Calculated properties

## an As dangling bond (backed by two Ga and one In) with added F near the interface of Al2O3 on In0.5Ga0.5As(110), 1.0 Å into the In0.5Ga0.5As from interface 2, the lower (110) face of In0.5Ga0.5As against Al2O3
TASK results
remark: one site in one model; a lower structure may be missing; the passivant also bonds to other atoms; the passivant doesn't stay bonded at the defect; the defect moves or rebonds away from this site; the same calculation in HSE06 missed its lab check
(0/-2) charge transition level above the VBM of In0.5Ga0.5As: 0.14 eV